DFT results

With a mean-field microkinetic model on rev-vdW-DF2 (worse than guessing on published processes), we obtain for Mo deposition on an Mo(110) substrate by thermal ALD with sequential exposures to Mo(CO)₆ and then O₃ (doses: 10 Pa for 2 s then 100 Pa for 10 s, with 5 s purges) (remark: this model missed its lab check; the model has no sink for the precursor's carbon, so any that stays limits growth; saturation is unsure, as dense layers rebuild the surface; unlimited, CVD-like growth from an endless supply of gas, with solid MoC favoured) a net Mo atom uptake per ALD cycle at 300 °C of 24000 atoms/nm².
With a mean-field microkinetic model on r2SCAN+rVV10//rev-vdW-DF2 (worse than guessing on published processes), we obtain for thermal ALD of MoSi₂ with MoF₆ precursor followed by Si₂H₆ co-reactant on MoSi₂(101̄1) (hexagonal phase, Si termination) (doses: 10 Pa for 2 s then 100 Pa for 10 s, with 5 s purges) (remark: this model missed its lab check; some by-products' volatility is assumed; saturation is unsure, as dense layers rebuild the surface; self-limited growth; the amount may depend on the film's assumed reach) a net Mo atom uptake per ALD cycle at 300 °C of 9.2 atoms/nm², a net Si atom uptake per ALD cycle at 300 °C of 18 atoms/nm², a net Mo atom uptake per ALD cycle at 400 °C of 12 atoms/nm² and a net Si atom uptake per ALD cycle at 400 °C of 24 atoms/nm².
With a mean-field microkinetic model on optB88-vdW//rev-vdW-DF2 (worse than guessing on published processes), we obtain for the thermal ALD cycle MoF₆ → purge → SiH₂Cl₂ → purge for Mo₃Si on the Si-terminated (110) surface of Mo₃Si (doses: 10 Pa for 2 s then 100 Pa for 10 s, with 5 s purges) (remark: this model missed its lab check; some by-products' volatility is assumed; saturation is unsure, as dense layers rebuild the surface; self-limited growth, off the film's composition; the amount may depend on the film's assumed reach) a net Mo atom uptake per ALD cycle at 200 °C of 11 atoms/nm², a net Si atom uptake per ALD cycle at 200 °C of 21 atoms/nm², a net Mo atom uptake per ALD cycle at 300 °C of 12 atoms/nm², a net Si atom uptake per ALD cycle at 300 °C of 25 atoms/nm², a net Mo atom uptake per ALD cycle at 400 °C of 15 atoms/nm² and a net Si atom uptake per ALD cycle at 400 °C of 30 atoms/nm².